Calculated properties

At the DFT (r2SCAN) level, tin impurity at the CSL Σ3 (111)[11̄0] symmetric tilt boundary in face-centred cubic rhodium (site of lowest segregation energy, one solute atom per 0.75 nm²) shows a distance from the Sn solute to the nearest Rh atom of 2.72 Å, a net Bader charge of the Sn solute of 0.92 e and a Voronoi atomic volume of segregated Sn of 14.4 Å³.